{"formula": "HgGaTe2", "sg": "I4/mcm", "xc": "HSE06", "density of states N(E) averaged over approximately E_F ± 0.2 eV [states/eV per atom]": 0.319}
{"formula": "Co3Zn2Si", "sg": "P-3m1", "xc": "optPBE-vdW", "density of states N(E) averaged over approximately E_F ± 0.2 eV [states/eV per atom]": 0.420}